DFT results

1. TaNb2Al9 (110) surface [#12], 10.5 Å thick film: optB88-vdW electronic density of states near the Fermi level (within about 0.2 eV) 0.383 states/eV per atom
2. ZrAuAl2 [Cmcm], (010) surface, 15.3 Å film: HSE06 (remark: doubtful: it includes the strain energy of another functional's geometry) surface energy per unit area 1.71 J/m2
3. In6PAs3Sb2 [P-4m2], neutral As-on-Sb antisite, 24-atom cell, from the pure elements: HSE06 (remark: doubtful: it includes the strain energy of another functional's geometry) E_form -0.34 eV
4. Ba2SrMg (110) surface [#123], 15.3 Å thick film: MS0 electronic density of states near the Fermi level (within about 0.2 eV) 1.251 states/eV per atom